compound & space group & theory & elastic constant C44 [GPa] & Poisson's ratio (Hill average) \\
\hline
Co3PdNi & R3m & EAM (force field) & 51.62 & 0.346 \\